First-principles data

According to HSE06-D3(BJ), the band of the bend of OH bonded to Si (mixed with the Si-O stretch of OH bonded to Si; motion of the slab's own bonds; the higher in wavenumber of 2 such; 4 modes per cell) on Q³ α-cristobalite SiO₂(101) surface (4.9 SiOH nm⁻²) (cell area 1.6 nm²) (remark: such values missed their lab check in r2SCAN+rVV10) has an intensity-weighted mean harmonic frequency of 987 cm-1.